Computed values

Compound	Space group	Theory	Result
Dy2Tl	Pmmn	r2SCAN	colour CIELAB (L*) 76; colour CIELAB (a*) 0.00; colour CIELAB (b*) 5; colour CIELAB (C*) 5
Ni4Ti3Sc	R-3m, No. 166	r2SCAN	states at the Fermi level per eV per atom of its element (Sc 3d) 0.58; states at the Fermi level per eV per atom of its element (Ti 3d) 0.89; states at the Fermi level per eV per atom of its element (Ni 3d) 0.38
EuH6S4O16	P-1, No. 2	r2SCAN+rVV10 shifted to the HSE06 gap	refractive index at long wavelengths 1.54; electronic permittivity 2.38; refractive index at 589 nm 1.55; birefringence at long wavelengths 0.052; birefringence at 589 nm 0.053; Abbe number 73
La12ScAl3	P4/mmm	r2SCAN	permittivity at 633 nm (ε1) -16; permittivity at 633 nm (ε2) 27
GaPd2MgLa	I-4m2, No. 119	r2SCAN	field gradient Vzz (La) 8.74 ×10²¹ V/m²; field gradient's asymmetry (La) 0.00; quadrupole coupling size (La) 43.5 MHz; highest NQR line (La) 9.33 MHz; field gradient Vzz (Mg) 0.07 ×10²¹ V/m²; field gradient's asymmetry (Mg) 0.00
Zr2Cr3Ir	Cmcm	r2SCAN	energy of formation -0.27 eV/atom
Rb2Se2S	Cmc21, No. 36	r2SCAN+rVV10 shifted to the HSE06 gap	computed onset above band gap 0.27 eV; onset of direct absorption at 10 per μm 2.68 eV; direct absorption at 589 nm 0.75 per μm; efficiency of an ideal solar cell 0.5 μm thick by direct absorption 16.9 %
Cu2YSr2TlO7	Pmm2, No. 25	r2SCAN shifted to the HSE06 gap	computed onset above band gap 0.85 eV; onset of direct absorption at 10 per μm 3.16 eV; direct absorption at 589 nm 0.00 per μm; efficiency of an ideal solar cell 0.5 μm thick by direct absorption 3.0 %
Zr4PSe5	C2/m, No. 12	r2SCAN	colour CIELAB (L*) 70; colour CIELAB (a*) 3; colour CIELAB (b*) 9; colour CIELAB (C*) 10
AlIn2Mg6	P-62m, No. 189	r2SCAN	field gradient Vzz (In) 12.3 ×10²¹ V/m²; field gradient's asymmetry (In) 0.00; quadrupole coupling size (In) 229 MHz; highest NQR line (In) 38.2 MHz; field gradient Vzz (Al) 1.95 ×10²¹ V/m²; field gradient's asymmetry (Al) 0.00
YCa5Se6	C2/m, No. 12	r2SCAN+rVV10	resistivity times mean free path along worst axis 40.5 ×10⁻¹⁶ Ω m²
MnAs4S7	C2/m, No. 12	r2SCAN+rVV10	gap slope with pressure -52.4 meV/GPa; computed gap slope with log volume 1.57 eV; computed least direct gap slope with log volume 1.48 eV; log moment slope with log volume 0.06; hydrostatic bulk modulus 30.0 GPa
IrMgSi	Pnma, No. 62	r2SCAN	elastic constant (C11) 244 GPa; elastic constant (C12) 76.7 GPa; elastic constant (C13) 108 GPa; elastic constant (C22) 275 GPa; elastic constant (C23) 142 GPa; elastic constant (C33) 289 GPa
In2Pd8P	P4/mmm, No. 123	r2SCAN	permittivity at 633 nm (ε1) -11; permittivity at 633 nm (ε2) 25
Fe6PdPt	Cmmm	r2SCAN	elastic constant (C11) 187 GPa; elastic constant (C12) 175 GPa; elastic constant (C13) 179 GPa; elastic constant (C22) 279 GPa; elastic constant (C23) 105 GPa; elastic constant (C33) 280 GPa
Rb3TiF8	Cmcm	r2SCAN	energy of formation -3.13 eV/atom